{"compound": "non-crystalline Si3N4 with 4.3 surface NH2 and 4.3 surface NH per square nanometer", "system": "reaction RuO4 → RuO4* (in which the surface's Si-N bond parts) at a full inhibitor layer of benzenethiol (bound by PhSH + NH2* → C6H5S* + NH3; 3.4 per nm²), surface cell area 1.16 nm²", "method": "HSE06-D3(BJ)//r2SCAN+rVV10", "remark": "not checked against measurements; from a constrained structure, not a true saddle; its edge-sharing tetrahedra may be unusually reactive; one patch of a glass that a learned potential made; the slab has a lower form", "transition-state level, with the zero of energy at the separated reactants [eV]": 2.00, "surface reaction barrier starting from the adsorbed state [eV]": 2.37, "increase in TS energy caused by the inhibitor, relative to the uninhibited surface, each at its best site [eV]": 1.45}
{"compound": "a-SiO2 with a surface OH coverage of 4.1 per nm²", "system": "reaction OH* + BuSH → SBu* + H2O (BuSH = butanethiol), surface cell area 1.45 nm²", "method": "ωB97M-V//r2SCAN+rVV10 with a CCSD(T) cluster correction", "remark": "r2SCAN+rVV10 missed its lab check on barriers; one patch of a glass that a learned potential made; the slab has a lower form", "transition-state level, with the zero of energy at the separated reactants [eV]": 0.90}